Simulation summary

* V_O + H near the interface of m-HfO2(001) on amorphous SiO2, 1.5 Å from interface 1, on the monoclinic HfO2 side: hybrid DFT (HSE06) (remark: one site in one model; the passivant doesn't stay bonded at the defect; the defect moves or rebonds away from this site; its depth differs with its charge; this method missed its lab check) ε(+3/+1) − E_VBM (monoclinic HfO2) 3.13 eV